Simulation summary

Task: estimate the r2SCAN+rVV10 result for the etch step (*O)3SiF + H(g) → (*O)2SiF• + *OH (H• breaking the Si-O back bond, from the O side) on amorphous SiO2 surface bearing 4.1 OH per square nanometre (reactant-state bonds at one Si centre: r(Si–F) = 1.58 Å, r(Si–O) = 1.60/1.61/1.63 Å, cell area = 1.45 nm²) (remark: this method missed its lab check on barriers; one patch of a glass that a learned potential made; one site of one small amorphous model; semilocal DFT tends to lower or remove radicals' barriers; the reference surface relaxed to a lower form; the surface is metastable, as it has a lower form).
Answer: energy barrier from the adsorbed state 1.45 eV, transition-state energy relative to the separated reactants 1.33 eV, activation barrier in the reverse direction 1.62 eV and overall barrier (largest rise from any state to a later one) 1.45 eV

Q: What does DFT-HSE06 give for As incorporated on the Hf sublattice in ordered Hf0.5Zr0.5O2 [No. 2] (alloy with an ordered atomic arrangement) (remark: this method missed its lab check)?
A: The highest stable charge state is 1 e and the lower end of the stable charge-state range is -1 e.

Q: What does DFT (LDA) give for Ruddlesden-Popper Ca3Sn2O7 (stress-free, space group Cmc21, the ideal Ruddlesden-Popper cell's axes a ≤ b) (remark: not checked against measurements)?
A: The avg. Sn polar shift ∥ a is 0.025 Å, the site-averaged Sn polar displacement δb is 0.025 Å, the mean polar displacement Δ_Sn along c is 0.000 Å and the ionic contribution to the polarization based on formal charges is 12.8 μC/cm².

Task: estimate the CCSD(T)//ωB97X-D3(BJ) result for the gas-phase dissociative electron attachment e⁻ + Zn(NHMe)2 → Zn(NHMe) + NHMe⁻ (remark: not checked against measurements).
Answer: 0 K thermochemical limit for the reaction 3.03 eV

Q: What does DFT-r2SCAN give for B32 LiAl (remark: not checked against measurements)?
A: The combined area of the spin-up and spin-down Fermi surfaces is 7.26 Å⁻², the mean Fermi velocity vF is 5.68 ×10⁵ m/s and the density of states at the Fermi level is 0.170 states/(eV atom).

Q: What does DFT-r2SCAN give for nitrogen substituting for oxygen in amorphous InGaZnO4 generated with a cooling rate of 270 K/ps (O site originally coordinated by Zn (1.93 Å) and two In (2.06 and 2.13 Å)) (remark: a learned potential made the glass; not checked against measurements, and a related check on crystals missed; a single hole may be bound too weakly; one site in one model; includes a lasting rearrangement of the glass)?
A: The correlation energy U is 1.14 eV.

Q: What does HSE06 on r2SCAN geometries give for an In atom (bonded to 5 O; to 6 O without the defect; 2.51 Å from the defect) at an O vacancy holding one H (charge +1; as H on metal; the missing O was bonded to 3 In and 1 Zn; nearest metals In at 2.0 Å, In at 2.4 Å, In at 2.5 Å, Zn at 2.9 Å and In at 3.4 Å) in amorphous In-Ga-Zn-O (In:Ga:Zn = 5:1:3) (remark: such values missed their lab check, which had only other elements; a learned potential made the glass; the structure isn't a minimum in HSE06)?
A: The ¹¹⁵In NQCC (C_Q) is -101 MHz.

Q: What does transition-state theory on r2SCAN+rVV10 give for the etch step (*Si)SiH3 + HCl(g) → *SiH + SiH3Cl(g) (HCl breaking the last Si-Si back bond) on Si(111) covered by 1 ML H (one per top Si atom) (surface unit cell of 1.15 nm²) (remark: this method missed its lab check on barriers)?
A: The log10 of the gas-surface reaction rate per open site in s⁻¹ at 1 Torr and 25 °C, gas phase as the initial state is -18.2, the log10 of the gas-surface reaction rate per open site in s⁻¹ at 1 Torr and 250 °C, gas phase as the initial state is -9.4, the log10 of the gas-surface reaction rate per open site in s⁻¹ at 1 Torr and 600 °C, gas phase as the initial state is -4.6 and the log10 of the rate constant (s⁻¹) from the adsorbed state at 25 °C is -11.1.